Simulation summary

LAK on r²SCAN geometries run on indium gallium oxide (amorphous, 1 In per 5 Ga), O atom (bonded to 3 Ga at 1.86 to 1.88 Å) (the 2nd highest in coupling of 3 such), quenched, defect-free, sample ID 4 (remark: such values missed their lab check; a learned potential made the glass) finished: oxygen-17 quadrupolar coupling C_Q = 5.82 MHz
r2SCAN run on single interstitial In atom in a-NbN, starting positions at the largest voids, after relaxation, mean over sites (remark: a learned potential made the glass) finished: QTAIM charge of In at the saddle point of the hop with the smallest migration barrier = 0.22 e, In Bader volume in the transition state for the lowest-barrier migration hop = 19.2 Å^3, In magmom at the transition state of the easiest hop = 0 μ_B, distance between In and the closest neighboring atom at the saddle point of the lowest-barrier jump = 2.25 Å
r²SCAN+rVV10 run on short-circuited Ru(0001)/HfO2(111)/Ru(0001) capacitor with a polar Pca2_1 film, 6 cation planes thick, hcp Ru strained to fit the film, abrupt single-domain model, polarization counted from cubic fluorite, with 1/2 H added for each outermost cation at its top interface, polarized toward the top interface, planes counted from the interface that the polarization points away from (remark: not checked against measurements) finished: mean Bader charge per cation in cation plane 1 = 2.57 e, mean Bader charge per cation in cation plane 2 = 2.66 e, mean Bader charge per cation in cation plane 3 = 2.66 e, mean Bader charge per cation in cation plane 4 = 2.66 e, mean Bader charge per cation in cation plane 5 = 2.66 e, mean Bader charge per cation in cation plane 6 = 2.55 e
r²SCAN+rVV10 with HSE06 band edges run on α-Bi2Se3, Au replacing Bi (AuBi) (remark: a charge may not be stable; this method missed its lab check) finished: maximum stable charge state = 2 e
r2SCAN run on amorphous multicomponent oxide with In, Ga and Zn cations in a mole ratio of 3:1:1, O atom (bonded to 1 In and 2 Ga; 3.81 Å from the defect) at interstitial H (charge -1; as a hydroxyl; nearest metals Ga at 2.4 Å, In at 2.5 Å, In at 2.6 Å, Ga at 2.9 Å and In at 3.1 Å) (remark: such values missed their lab check; a learned potential made the glass; it may ionize in a larger cell; metals trap two of the electrons, and in HSE06 such forms are almost never as stable as charge +1; includes a lasting rearrangement of the glass) finished: oxygen-17 quadrupolar coupling C_Q = 5.65 MHz, EFG asymmetry parameter η = 0.42
ωB97X-D3(BJ) run on the product complex of the gas-phase ligand exchange Nb(CH3)3Cl2 + Zn(C2H5)2 → Nb(C2H5)(CH3)3Cl + Zn(C2H5)Cl, singlet finished: entropy minus the summed entropies of the isolated reactants, all at 1 bar and 298 K = -207.7 J/(mol K), bond length d_Nb–C of the additional bond between the two reacting species = 2.63 Å, MBO of the extra Nb–C bond between the two reactants = 0.18, bond length d_Nb–H of the additional bond between the two reacting species = 2.21 Å, MBO of the extra Nb–H bond between the two reactants = 0.16, bond length d_Cl–Zn of the additional bond between the two reacting species = 2.32 Å
HSE06 ΔSCF on r²SCAN+rVV10 geometries run on hydroxylated monoclinic HfO2(-111), with 2.3 terminal OH and 2.3 bridging OH per nm², I atom (bonded to Ti) of intact adsorbed TiI4, coverage 0.76 per nm² (remark: not checked against measurements; a bond of the surface opens) finished: core-level I 3d5/2 binding-energy shift (relative to I bonded to Ti in gaseous titanium tetraiodide) = -1.56 eV
harmonic transition-state theory on rev-vdW-DF2 run on the reaction Zr(N(CH3)2)3(Cp)* + H* → Zr(N(CH3)2)2(Cp)* + HN(CH3)2* on Si-terminated ZrSi2(021) (axes c < a < b) (remark: this method missed its lab check on barriers; the saddle is only one stage's, and another may be higher; DFT didn't follow the whole path) finished: log10 of the forward reaction rate per site in s⁻¹ at unit coverages and 200 °C = -2.5, log10 of the forward reaction rate per site in s⁻¹ at unit coverages and 300 °C = 0.0, log10 of the forward reaction rate per site in s⁻¹ at unit coverages and 400 °C = 1.7, log10 of the reverse rate constant in s⁻¹ at 300 °C, per site at unit coverages = -7.0